DFT results

## (001)-oriented orthorhombic FLiNiO surface [No. 59]
r2SCAN+U results
ionization potential: 4.98 eV